Simulation summary

With an optimally tuned hybrid (PBE-based), we obtain for Y4Ti3GeO14 (R-3m) a tuned share of exact exchange at short range of 24.6 % and a spread of the Wannier function that it's tuned on of 1.10 Å².
With rev-vdW-DF2, we obtain for HfSiTe4 (Cmc2_1) an energy of formation of -0.42 eV per atom.
With r2SCAN+rVV10, we obtain for ScZr2In(100) surface (I4/mmm) a surface energy of 1.69 J/m².
Calculations on MgNi5As2 (P2_1/m) with r²SCAN yield a volume of 12.9 Å³ per atom.